Computed values

HSE06 predicts that LaRu₂AsSi (#107) has a density of states within about 0.4 eV of the Fermi level of 0.325 states/eV per atom. r2SCAN-L predicts that HfTiAg2 (P21/m) (4 + 4 superlattice) (remark: doubtful: it includes the strain energy of another functional's geometry) has a formation energy of -0.03 eV per atom. MACE-MPA-0 (machine-learned potential) predicts that Ba2H2O2BrCl (P3m1) (2 + 2 superlattice) has a formation energy of -2.22 eV per atom. rSCAN gives TaNbMn₂Ni₄ (#123) ((1+1) SL) a volume of 12.7 Å³ per atom. SevenNet-l3i5 (machine-learned potential) predicts that SrRhNiSb₂ (#129) has a volume of 21.7 Å³ per atom. r2SCAN+D3(BJ) predicts that Sc₄AuCuAgCd (#166) ((2+2) SL) has a formation energy of -0.45 eV per atom. r2SCAN+SOC gives Ta₂Zn₃Pt₃ (#26) ((2+2) SL) a volume of 15.5 Å³ per atom. PET-MAD-S 1.6 (machine-learned potential) predicts that LaLuV₂O₈ (#119) ((1+1) SL) has a bulk modulus of 117 GPa.